Calculated properties

formula  space group  case  method  remark  result
a regular Hf-O bond near the interface of amorphous HfO2 on amorphous InGaZn4O7  -  1.7 Å into the amorphous HfO2 from interface 2, total charge 0, reaction: Hf-O + H2 → Hf-H + H-O  HISS  one path at one site in one model; not checked against measurements  forward energy barrier 0.41 eV; Ea,rev 0.71 eV; total-energy change from initial to final state -0.30 eV
α-cristobalite SiO2(101) with 4.9 single silanols per nm²  -  surface Si atom (bonded to 4 O; 1.4 Å below the surface's top heavy atom; one of 4 alike)  HSE06 ΔSCF on r2SCAN+rVV10 geometries  its lab check passed, but had no case like this  binding energy Eb of the silicon 2p3/2 level with respect to the vacuum level on a scale anchored to one measured peak 108.79 eV; Si 2p3/2 core-level shift with respect to the substrate line 0.10 eV
gas-phase dissociative electron attachment e⁻ + InMe(iPr) → InMe⁻ + iPr  -  -  r2SCAN-D4//ωB97X-D3(BJ)  not checked against measurements  0 K thermochemical threshold energy 0.37 eV
gas-phase dissociation GeMe(SiH3) → Ge(SiH3) + CH3  -  -  B2GP-PLYP-D3(BJ)//ωB97X-D3(BJ)  not checked against measurements  bond dissociation energy at 0 K 2.61 eV
fluorinated monoclinic HfO2(-111), with 18.3 F per nm²  -  reaction Hf* + F* + SiH4(g) → HfH* + SiH3F(g) at a top Hf atom (originally bonded to already come out onto the surface, 6.3 Å from its site, and has 6 F), in a rebuilt form of the surface, 1.31 nm² cell  HSE06-D3(BJ)//r2SCAN+rVV10  not checked against measurements; the surface has many rebuilt forms, and lower ones may exist; the surface is metastable, as it has a lower form  ΔE of ligand uptake 1.09 eV
saddle point for the gas-phase ReCl5 + H → ReCl4 + HCl abstraction reaction  -  quartet path  ωB97X-D3(BJ)  -  d(Re–Cl) of the breaking bond 2.34 Å; MBO of the breaking Re–Cl bond 0.91; incipient H–Cl bond distance 1.93 Å; MBO of the forming H–Cl bond 0.17
Hf2CuGe4  Cmcm  r2SCAN structure, axes c < a < b  HSE06  -  ρ₀λ product along a (constant mean free path approximation) 16.4 ×10⁻¹⁶ Ω m²; product of bulk resistivity and electron mean free path for current along b, with constant mean free path 47.4 ×10⁻¹⁶ Ω m²; resistivity–mean free path product for transport along c, constant-λ approximation 19.1 ×10⁻¹⁶ Ω m²; resistivity × mean free path (constant MFP, based on direction-averaged conductivity) 22.3 ×10⁻¹⁶ Ω m²
amorphous In-Ga-Zn oxide (In:Ga:Zn = 1:2:1)  -  O atom (bonded to 3 Ga; 3.93 Å from the defect) at interstitial H (charge +1; as a hydroxyl; nearest metals In at 2.5 Å, Ga at 2.5 Å, In at 2.6 Å, Ga at 3.0 Å and Ga at 3.0 Å)  r²SCAN  such values missed their lab check; a learned potential made the glass; includes a lasting rearrangement of the glass  ¹⁷O quadrupole coupling constant (C_Q) 6.05 MHz; electric-field-gradient (EFG) asymmetry η 0.18
the reaction AlH(CH3)Br* → AlH(CH3)* + Br* on Al-terminated Al3Ti(110)  -  -  harmonic transition-state theory on r2SCAN+rVV10//rev-vdW-DF2  the same calculation in rev-vdW-DF2 missed its lab check on barriers  log10(k1/s⁻¹), forward step, T = 200 °C 11.1; log10(k1/s⁻¹), forward step, T = 300 °C 11.4; log10(k1/s⁻¹), forward step, T = 400 °C 11.6; log10 of the reverse rate constant in s⁻¹ at 300 °C, per site at unit coverages 12.4; log10 γ at 300 °C, γ = reaction probability per gas-surface collision 0.0
H2O* → OH* + H* on Co/Si-terminated CoSi(100)  -  -  harmonic transition-state theory on RPBE//rev-vdW-DF2  -  log10(k1/s⁻¹), forward step, T = 200 °C 4.2; log10(k1/s⁻¹), forward step, T = 300 °C 5.6; log10(k1/s⁻¹), forward step, T = 400 °C 6.6; log10 of the reverse rate constant in s⁻¹ at 300 °C, per site at unit coverages 2.4; log10 γ at 300 °C, γ = reaction probability per gas-surface collision -7.8
midpoint of the 1/6[11-2](111) slip path in a random fcc Ag0.917Zn0.083 alloy  -  without segregation  r²SCAN  rough  normal expansion of the fault 0.05 Å
P-doped amorphous SiO2 (PSG) with eight Si atoms for every P atom (simulation cell Si32P4O74)  -  one CO2 molecule  r2SCAN on r2SCAN+rVV10 geometries  not checked against measurements; the glass is a bond-switching model; in some cells what the saddle joins is unconfirmed, or the barrier is only a lower bound for its path  median permeation activation energy EP (5 cells, maximum along the most favorable pathway through the glass, measured from the free gas) 1.01 eV; 5-cell median of the bottleneck energy on the easiest diffusion path through the glass, relative to the most stable site 1.19 eV